Task: estimate the RPBE on r²SCAN geometries result for hafnium at the tungsten position in tungsten carbide (WC) [P-6m2] (remark: not checked against measurements; may not be converged with the cell's size).
Answer: solution energy of Hf relative to bulk Hf and bulk W 0.81 eV

Q: What does PBEsol on r²SCAN geometries give for interstitial Ir in NbC [Fm-3m] (remark: not checked against measurements; the ideal crystal is unstable in this method; it pushes an atom of C off its site)?
A: The solution energy of Ir relative to bulk Ir is 7.88 eV.

Task: estimate the r²SCAN+rVV10 on r²SCAN geometries result for interstitially incorporated Mo in amorphous La2Si2O7 (charge state 0, averaged over the lowest-energy site in each cell) (remark: not checked against measurements; a learned potential made the glass).
Answer: solution energy referenced to bulk Mo 3.74 eV and solution energy relative to an isolated Mo atom -2.25 eV

Task: estimate the rev-vdW-DF2 on r²SCAN+rVV10 geometries result for one Ar atom in CaMgSi2O6 with an amorphous structure (site of lowest insertion energy in one supercell, nearest atom of the unperturbed glass 2.84 Å from its center, tightest contact Ar–O 2.93 Å) (remark: not checked against measurements; a learned potential made the glass).
Answer: dissolution energy (referenced to the free gas, negative if favorable) -0.08 eV

Task: estimate the optB86b-vdW on r²SCAN geometries result for bismuth at the ruthenium position in ruthenium aluminide (RuAl) [Pm-3m] (remark: not checked against measurements; may not be converged with the cell's size).
Answer: solution energy of Bi relative to bulk Bi and bulk Ru 2.64 eV

Task: estimate the rev-vdW-DF2 on r²SCAN+rVV10 geometries result for one Kr atom in amorphous Nb2O5 (at one cell's lowest site, centred 2.71 Å from the nearest atom of the undisturbed glass, closest contact Kr to O 2.90 Å) (remark: not checked against measurements; a learned potential made the glass).
Answer: dissolution energy (referenced to the free gas, negative if favorable) 0.40 eV

Q: What does optB86b-vdW on r²SCAN geometries give for Na on Ta's site in Ta2N [P-31m] (rich limits set by the pure elements or spontaneous vacancies, ignoring other compounds) (remark: not checked against measurements)?
A: The Na impurity formation energy in the Ta-rich limit, referenced to bulk Na is 2.41 eV and the Na impurity formation energy in the N-rich limit, referenced to bulk Na is 0.86 eV.

Q: What does PBEsol on r²SCAN geometries give for rhenium at the niobium position in N3Nb4 [I4/mmm] (energetically preferred site among the inequivalent ones) (remark: not checked against measurements)?
A: The solution energy of Re relative to bulk Re and bulk Nb is 2.05 eV.

Task: estimate the DFT-r2SCAN result for Zr on Al's site in OsAl [Pm-3m] (remark: not checked against measurements).
Answer: solution energy of Zr relative to bulk Zr and bulk Al -0.08 eV

Task: estimate the RPBE on r²SCAN geometries result for palladium at the aluminum position in AlMo3 [Pm-3n] (chemical-potential range limited by precipitation of the pure elements or by vacancies forming spontaneously, without other compounds as competing phases) (remark: not checked against measurements).
Answer: Pd impurity formation energy in the Mo-rich limit, referenced to bulk Pd 0.38 eV and Pd impurity formation energy in the Al-rich limit, referenced to bulk Pd 1.31 eV

Task: estimate the RPBE on r²SCAN geometries result for interstitially incorporated V in amorphous Ni55W45 (initial guess: largest voids, structure relaxed, mean across sites) (remark: not checked against measurements; a learned potential made the glass).
Answer: solution energy referenced to bulk V -0.16 eV and solution energy at the saddle point of the lowest-barrier hop, relative to bulk V 2.11 eV

Task: estimate the optB86b-vdW on r²SCAN geometries result for interstitial Os in TiSi2 [Cmcm] (remark: not checked against measurements).
Answer: solution energy of Os relative to bulk Os 1.69 eV

Task: estimate the optB86b-vdW on r²SCAN geometries result for Pt on N's site in MoN [Pnma] (rich limits set by the pure elements or spontaneous vacancies, ignoring other compounds) (remark: not checked against measurements; the perfect host can distort, which makes this less sure).
Answer: Pt impurity formation energy in the Mo-rich limit, referenced to bulk Pt 4.74 eV and Pt impurity formation energy in the N-rich limit, referenced to bulk Pt 5.82 eV

Q: What does r²SCAN+rVV10 on rescaled r²SCAN geometries give for P trapped at a vacancy in Ti [P63/mmc] (P next to 12 Ti, including the vacancy's formation, P taken from P2 gas) (remark: not checked against measurements)?
A: The energy of solution ΔE_sol (ZPE not included) is -2.99 eV and the energy of solution corrected for zero-point vibrations using r2SCAN frequencies is -2.98 eV.

Q: What does PBEsol on r²SCAN geometries give for rhenium at the zirconium position in zirconium diboride (ZrB2) [P6/mmm] (remark: not checked against measurements; may not be converged with the cell's size)?
A: The solution energy of Re relative to bulk Re and bulk Zr is 3.91 eV.

Task: estimate the DFT-r2SCAN result for an extra Hf atom in amorphous W50Si20N30 (relaxed from the largest voids, mean over sites) (remark: not checked against measurements; a learned potential made the glass; the glass settled further at some sites).
Answer: solution energy referenced to bulk Hf -1.76 eV

Task: estimate the optB86b-vdW on r²SCAN geometries result for silver at the silicon position in rhodium silicide (RhSi) [Pnma] (remark: not checked against measurements).
Answer: solution energy of Ag relative to bulk Ag and bulk Si 3.27 eV

Q: What does RPBE on r²SCAN geometries give for interstitially incorporated Bi in amorphous Ru70Ta30 (initial guess: largest voids, structure relaxed, mean across sites) (remark: not checked against measurements; a learned potential made the glass)?
A: The solution energy referenced to bulk Bi is 1.76 eV and the solution energy at the saddle point of the lowest-barrier hop, relative to bulk Bi is 3.31 eV.

Q: What does DFT-r2SCAN give for niobium at an interstitial site in tungsten disilicide (WSi2) [I4/mmm] (remark: not checked against measurements; may not be converged with the cell's size; it pushes an atom of W off its site)?
A: The solution energy of Nb relative to bulk Nb is 7.81 eV.

Task: estimate the PBEsol on r²SCAN geometries result for niobium at the aluminum position in AlNTi2 [P63/mmc] (remark: not checked against measurements).
Answer: solution energy of Nb relative to bulk Nb and bulk Al 1.30 eV

Task: estimate the DFT-r2SCAN result for iodine at an interstitial site in titanium carbide (TiC) [Fm-3m] (minimum-energy configuration, I_C plus kicked-out C, I coordination 6 Ti + 13 C, off-lattice host C, μ_I from HI (reactant) and H2 (product)) (remark: not checked against measurements; the small cell strains the interstitial, raising its energy).
Answer: energy of solution ΔE_sol (ZPE not included) 9.83 eV and solution energy E_sol including zero-point energy 9.86 eV

Q: What does DFT-r2SCAN give for interstitially incorporated Li in amorphous HfAl2O5 (charge state q = +1, electron chemical potential at midgap, average over the cells' most stable sites) (remark: not checked against measurements; a learned potential made the glass; the glass settled further in some cells)?
A: The solution energy referenced to bulk Li is -2.40 eV and the solution energy relative to an isolated Li atom is -3.98 eV.

Task: estimate the HSE06 on r²SCAN geometries result for an extra Mo atom in amorphous SiO2 of low density (charge +1, Fermi level at mid-gap, mean over cells' lowest sites) (remark: not checked against measurements; the glass is a bond-switching model).
Answer: solution energy relative to an isolated Mo atom -1.48 eV

Q: What does RPBE on r²SCAN geometries give for rhenium at an interstitial site in AlCTa2 [P63/mmc] (remark: not checked against measurements)?
A: The solution energy of Re relative to bulk Re is 2.24 eV.

Q: What does optB86b-vdW on r²SCAN geometries give for lanthanum at the titanium position in pentatitanium trisilicide (Ti5Si3) [P63/mcm] (lowest of the nonequivalent sites, elemental-reference or zero-vacancy-energy bounds for the rich limits, equilibrium with other compounds disregarded) (remark: not checked against measurements)?
A: The La impurity formation energy in the Ti-rich limit, referenced to bulk La is 2.20 eV and the La impurity formation energy in the Si-rich limit, referenced to bulk La is 0.96 eV.

Task: estimate the DD-PBE0 on r²SCAN geometries result for an added Ni atom in a-SiCN:H (H content 21 at.%) (charge state q = +2, electron chemical potential at midgap, average over the cells' most stable sites) (remark: not checked against measurements; the glass is a bond-switching model; the guest binds to a flaw of the glass in some cells; the glass settled further in some cells).
Answer: solution energy relative to an isolated Ni atom -1.83 eV

Task: estimate the PBEsol on r²SCAN geometries result for gallium at the silicon position in titanium silicon carbide (Ti3SiC2) [P63/mmc] (remark: not checked against measurements).
Answer: solution energy of Ga relative to bulk Ga and bulk Si 0.18 eV

Q: What does DD-PBE0 on r²SCAN geometries give for a-SiOₓ with x = 1.5 and one extra Ni atom (charge state q = +2, electron chemical potential at midgap, average over the cells' most stable sites) (remark: not checked against measurements; the glass is a bond-switching model; this method may prefer other sites)?
A: The solution energy relative to an isolated Ni atom is 1.40 eV.

Q: What does DFT-r2SCAN give for P trapped at a vacancy of O in iridium oxide (IrO2) [P42/mnm] (P with 3 Ir and 1 O neighbors, including O vacancy formation, chemical potentials from gaseous P2 for P and the pure element for O) (remark: not checked against measurements)?
A: The energy of solution ΔE_sol (ZPE not included) is 1.75 eV and the solution energy E_sol including zero-point energy is 1.82 eV.

Q: What does DFT-r2SCAN give for an extra Pt atom in fluorosilicate glass (SiOF) with 7% F (charge state 0, averaged over the lowest-energy site in each cell) (remark: not checked against measurements; the glass is a bond-switching model)?
A: The solution energy referenced to bulk Pt is 3.64 eV and the solution energy relative to an isolated Pt atom is -2.03 eV.

Task: estimate the DD-PBE0 on r²SCAN geometries result for interstitially incorporated Co in amorphous Ga2O3 (charge state q = +2, electron chemical potential at midgap, average over the cells' most stable sites) (remark: not checked against measurements; a learned potential made the glass; this method may prefer other sites).
Answer: solution energy relative to an isolated Co atom -5.99 eV

Q: What does optB86b-vdW on r²SCAN geometries give for cadmium at the tantalum position in N2TaTi [I41/amd] (ordered alloy) (remark: not checked against measurements)?
A: The solution energy of Cd relative to bulk Cd and bulk Ta is 4.01 eV.